Computed values

Compound & Space group & System & Functional & Remark & Result \\
\hline
ordered Ge$_{0.5}$Si$_{2.5}$N$_4$ & F$\bar{4}$3m, No. 216 & - & r2SCAN & doubtful: it includes the strain energy of another functional's geometry & heat of formation -0.91 eV atom⁻¹ \\
Ba$_2$HfMnO$_6$ & P4/mmm, No. 123 & - & PBE & not the ground state & magnetic moment 0.30 μB/atom \\
ZrMoS$_4$ & P$\bar{6}$m2, No. 187 & - & GFN1-xTB (tight binding) & doubtful: it relaxed to a cell whose proportions differ from the given one's by over 8% & elastic tensor component C$_{33}$ 75.80 GPa; elastic tensor component C$_{44}$ 7.32 GPa \\
ordered In$_{0.75}$Ga$_{0.25}$N & P6$_3$mc, No. 186 & (10$\bar{1}$0)-plane biaxial strain: +1% & GFN1-xTB (tight binding) & - & energy relative to the unstrained structure 1.435 meV atom⁻¹; mean in-plane stress σ$_∥$ (positive = tensile) 1.417 GPa \\
InAlPAs & R3m, No. 160 & in the InGaPAs lattice & GFN1-xTB (tight binding) & - & min. optical phonon freq. at Γ (imag. as negative) 29.15 cm⁻¹ \\
ordered Ga$_{0.25}$Al$_{0.75}$As & Pmm2, No. 25 & - & LDA & - & density of states within about 0.2 eV of the Fermi energy 0.287 states/eV per atom \\
Hf3V2S2Se8 & P3m1 & +1.6% uniaxial strain along [1-100] & PBE+D3(BJ) & - & magnetic moment 0.14 μB/atom \\
KAgSiF6 & F-43m & - & PBE+D3(BJ) & - & heat of formation -2.64 eV atom⁻¹ \\
GaBNP & P3m1, No. 156 & at 5 GPa & WC & - & volume 11.6 Å3/atom \\
Li$_8$PbO$_6$ (octalithium plumbate) & R$\bar{3}$, No. 148 & under +4.5% shear between [1$\bar{1}$00] and [0001] & PBE+D3 & - & computed direct gap E$_g$,dir 2.649 eV \\
BiSbSeTe$_2$ & R3m, No. 160 & uniaxially strained by +1.2% along [0001] & PBE+D3(BJ) & - & avg. transverse strain ε$_T$ -0.310 % \\
Ga$_4$AsBi$_3$ & Amm2, No. 38 & - & PBE & - & min. optical phonon freq. at Γ (imag. as negative) 26.27 cm⁻¹ \\
GeTi$_3$C$_3$Sn & P3m1, No. 156 & in the GeNb$_3$C$_3$Sn lattice & r2SCAN & - & density of states within about 0.2 eV of the Fermi energy 0.389 states/eV per atom \\
CoCu2Al & R3m & - & PET-OMat-S (machine-learned potential) & - & min. optical phonon freq. at Γ (imag. as negative) 91.01 cm⁻¹ \\
Al7PAs6 & R3 & - & r2SCAN & - & computed band gap E$_g$ 1.82 eV \\
TiPtSe$_4$ & P2/m, No. 10 & - & r2SCAN+rVV10 & doubtful: it includes the strain energy of another functional's geometry & heat of formation -0.78 eV atom⁻¹ \\